DFT results

bare, distorted (100) surface of cubic TaN, surface Ta atom (bonded to H and 5 N; 0.5 Å below the adsorbate-free surface's top heavy atom) beside reacted HBr (split into Br (on Ta) and H (on Ta)), surface concentration Γ = 0.65 nm⁻² by r2SCAN ΔSCF on r2SCAN+rVV10 geometries (remark: its lab check passed, but had no case like this; the thin slab distorts; the surface is metastable, as it has a lower form; the slab is probably too thin, so it may be 0.4 eV off; its calibration, in a metal, may not carry over; other products may be lower) => Ta 4f7/2 core-level binding energy relative to EF (calibrated against one experimental peak) 23.82 eV